Calculated properties

## Sc3Ni4Ge4 [Immm, No. 71], (100) face, Sc3Ni4Ge4-terminated, with Sc3Ni4Ge4 beneath
r2SCAN results
surface relaxation Δz of the outer Ni atoms (relative to the slab center, outward positive): -0.27 Å
surface relaxation Δz of the outer Ge atoms (relative to the slab center, outward positive): 0.20 Å

## tricadmium silicate [P4/nmm, No. 129], (101) face, terminated by a half layer of Cd, with 2 O beneath
r2SCAN results
surface relaxation Δz of the outer Cd atoms (relative to the slab center, outward positive): -0.59 Å

## BaRh2Si9 [C2/c, No. 15], (021) face, Si-terminated, with BaRh beneath
r2SCAN results
surface relaxation Δz of the outer Si atoms (relative to the slab center, outward positive): -0.51 Å

## bcc rubidium, (100) face, Rb-terminated, with Rb beneath
r2SCAN results
surface relaxation Δz of the outer Rb atoms (relative to the slab center, outward positive): 0.02 Å